{"formula": "BaSrZn₂SnSi", "sg": "P3m1", "xc": "DFT (r2SCAN)", "total DOS at the Fermi energy calculated with SOC [per eV per atom]": 0.23}
{"formula": "SmZnSn intermetallic", "sg": "P6₃/mmc", "xc": "DFT (r2SCAN)", "total DOS at the Fermi energy calculated with SOC [per eV per atom]": 0.17}
{"formula": "Mg₈Ga₃Sn₂ intermetallic", "sg": "Cmmm", "xc": "DFT (r2SCAN)", "total DOS at the Fermi energy calculated with SOC [per eV per atom]": 0.26}
{"formula": "barium calcium platinum arsenide (BaCaPt₂As₂)", "sg": "P-3m1", "xc": "DFT (r2SCAN)", "total DOS at the Fermi energy calculated with SOC [per eV per atom]": 0.64}